WAs in I41md by rev-vdW-DF2 => lowest optical phonon at the zone centre (negative if imaginary) 98.78 cm⁻¹
ordered LuIn$_{0.5}$Ga$_{0.5}$O$_3$ in P$\bar{3}$m1, No. 164 by MACE-MPA-0+D3(BJ) (machine-learned potential) => lowest optical phonon at the zone centre (negative if imaginary) -124.0 cm⁻¹
MgCu$_3$O$_4$ in P3m1, No. 156 by PET-OMat-S (machine-learned potential) => lowest optical phonon at the zone centre (negative if imaginary) 54.40 cm⁻¹
ordered Si$_{0.125}$Ge$_{0.875}$ in P3m1, No. 156 by PBEsol => lowest optical phonon at the zone centre (negative if imaginary) 49.10 cm⁻¹
ordered Mg$_{0.5}$Zn$_{0.5}$O in R$\bar{3}$m, No. 166, -1.6% uniaxial strain parallel to [1$\bar{1}$00] by PBEsol => lowest optical phonon at the zone centre (negative if imaginary) 156.7 cm⁻¹, mean electronic relative permittivity 4.012, long-wavelength refractive index (mean over directions) 2.003
monoclinic SrC$_2$, -1% uniaxial strain parallel to [001] by PBE => lowest optical phonon at the zone centre (negative if imaginary) 55.57 cm⁻¹, mean electronic relative permittivity 3.536, long-wavelength refractive index (mean over directions) 1.880
CdSb-type ZnSb, -2% uniaxial strain parallel to [100] by PBEsol => lowest optical phonon at the zone centre (negative if imaginary) 34.07 cm⁻¹
Ba$_2$PbTiO$_6$ in Fm$\bar{3}$m, No. 225 by MACE-MPA-0 (machine-learned potential) => lowest optical phonon at the zone centre (negative if imaginary) 47.29 cm⁻¹